Simulation summary

Ba1 K2 O4 Ra2 (C2/m, #12) by r2SCAN → shear modulus of elasticity 18 GPa, Young modulus 47 GPa
Bi1 Hf4 O16 Zr3 (P1, #1) by r2SCAN → bulk modulus B 192 GPa
B1 Co1 Re1 (Pnma, #62), (013) slab, no spin by r2SCAN → E_surf 3.12 J/m²
Mn3 Pd2 (Cmcm, #63) by r2SCAN+rVV10 → ρ 8.59 g/cm^3, energy above the lowest-energy combination of other phases 43 meV atom⁻¹, atomization energy per atom 4.25 eV/atom, density of states at the Fermi energy 0.38 per eV per atom